First-principles data

compound	space group	system	functional	remark	result
4H-SiC	P63mc	interstitial C next to interstitial O, net spin 0 μB at charge +2 and 1 μB at charge +1	DD-r²SCAN	-	mass-weighted displacement ΔQ between charge states +2 and +1 0.73 amu^½ Å; peak atomic displacement for the +2/+1 charge-state pair 0.08 angstrom
w-AlN	-	Be-H pair (Be_{Al}–H_{i}), total spin moment of 1 μB in the -1 charge state and 0 μB in the -2 charge state	HISS	one charge is never the lowest (negative U); the pair isn't bound at some charges	mass-weighted displacement ΔQ between charge states -1 and -2 1.53 amu^½ Å; peak atomic displacement for the -1/-2 charge-state pair 0.34 angstrom